Calculated properties

Crystal, Symmetry, System, Theory, Result
LaB2, P6/mmm, -, PBEsol, second-order elastic constant C33 280.5 GPa; second-order elastic constant C44 124.8 GPa; Voigt-Reuss-Hill Poisson ratio ν_VRH 0.250; polycrystalline longitudinal sound velocity 5.970 km/s; isotropic aggregate VS 3.447 km/s; elastic Debye temperature θD 480.6 K
In4BiTe3, I4/mmm, "I substituting for Te (site 1 of 2), 1 in 12", r²SCAN+SOC, electronic density of states near the Fermi level (within about 0.4 eV) 0.379 states/eV per atom
PtCu3, Fmmm, -, HSE06, electronic density of states near the Fermi level (within about 0.4 eV) 0.240 states/eV per atom
InAlS2Se, Cmc21, "nanosheet, 2 layers thick", GW (G0W0 from PBE), calculated Eg (direct) 3.254 eV